First-principles data

Cs2TlInF6 (Fm-3m) was studied in r2SCAN, of the electrons alone, at long wavelengths, where its refractive index equals 1.590 and its birefringence equals 0.000.

K2VO2N (Cmce) was studied in r2SCAN+rVV10, where its formation energy equals -1.96 eV per atom.

Within r2SCAN+rVV10, YRh3Ga2 (P6/mmm) is found to have a magnetic moment of 0.00 μB per atom.

BaZrGe3O9 (P-6c2) was studied in r2SCAN, of the electrons alone, at long wavelengths, where its refractive index equals 1.763 and its birefringence equals 0.028.

BaPb(BO3)2 (R-3) was studied in r²SCAN, where its density equals 5.59 g/cm³, its energy above competing phases equals -9 meV/atom and its cohesive energy equals 5.75 eV/atom.

TiMoP4 (Cm) was studied in r²SCAN, where its formation energy equals -0.68 eV per atom.

Within HSE06, Sr2PbO3 (C2) is found to have a theoretical least direct gap of 3.41 eV.

Ca3YbS4 (Pm-3m) was studied in r²SCAN, where its volume equals 22.8 Å³ per atom.

CaPt4Si4 (I4/m) was studied in PBE, where its magnetic moment equals 0.00 μB per atom.

calcium hafnium sulfide (Cmcm) was studied in DD-r2SCANH with spin-orbit coupling, where its theoretical band gap equals 1.61 eV.

NaSb3O4I2 (P1) was studied in r²SCAN, where its density equals 5.07 g/cm³, its energy above competing phases equals 38 meV/atom and its cohesive energy equals 3.50 eV/atom.

Cd3Si8C8 (P3m1) (wavelength: 450, thickness: 10) was studied in r²SCAN, where its yellowness b* equals 42, its chroma C* equals 43, its share of sunlight that a flat surface absorbs equals 46 %, its transmittance of daylight through a film 10 nm thick equals 59 %, its width of the hyperbolic range of photon energy equals 0.35 eV and its contrast of the reflectance between polarisations at 450 nm equals 5 points.

NaAlSn (P4/nmm) was studied in phonons alone in r2SCAN, at 300 K, where its mean free path of electrons at 300 K in r2SCAN equals 4.9 nm.

LiSmSiO4 (I-4) was studied in derived from VASP (r2SCAN) and from harmonic phonons (PBEsol), where its harmonic heat capacity per volume at 298 K by PBEsol equals 2.48 MJ/(m³·K).

NaBOB (Cmcm) was studied in r²SCAN, where its density equals 2.15 g/cm³, its energy above competing phases equals 80 meV/atom and its cohesive energy equals 5.84 eV/atom.

Within r²SCAN, Sn2Nb2O7 (I41) is found to have a theoretical Kane energy of the transition across the least direct gap of 0.60 eV.